According to PBEsol, Ti2TaAl5 (P4/mmm) (remark: doubtful) has an electron-phonon coupling strength λ of 0.259.
According to r2SCAN, Nb2CSi (P-6m2) has a lowest q = 0 optical phonon frequency ν_opt (minus sign if imaginary) of 155.4 1/cm, a ρph(300 K) in the ab plane of 50.38 μΩ·cm, a phonon-induced electrical resistivity in the c direction at 300 K of 119.9 μΩ·cm, an electron-phonon coupling strength λ of 0.492 and an electronic mean free path at T = 300 K of 3.747 nm.
At the r2SCAN level, TiTaRe2 (P4mm) shows a formation energy of -0.25 eV/atom.
According to r2SCAN, α-Ti (P63/mmc) (-1.6% biaxial strain in the (0001) plane) has a lowest q = 0 optical phonon frequency ν_opt (minus sign if imaginary) of 143.3 1/cm, a ρph(300 K) in the ab plane of 43.77 μΩ·cm, a phonon-induced electrical resistivity in the c direction at 300 K of 40.58 μΩ·cm, an electron-phonon coupling strength λ of 0.500 and an electronic mean free path at T = 300 K of 3.199 nm. Experimentally, unstrained Ti (hcp, P63/mmc) has an electron–phonon coupling constant of 0.38. Experimentally, unstrained Ti (hexagonal, P63/mmc) has a resistivity of 45.4 μΩ cm (single crystal, in the basal plane, 298 K) and a resistivity of 48 μΩ cm (single crystal, along c, 298 K).